First-principles data

We ran DFT (PBEsol) on Ti4H5 (P-42m) and found that its electronic density of states near the Fermi level (within about 0.2 eV) is 0.562 states/eV per atom.
We ran PET-MAD-S 1.6 (machine-learned potential) on cubic perovskite CaCsF3 (Pm-3m) and found that its ΔHf is -3.77 eV per atom.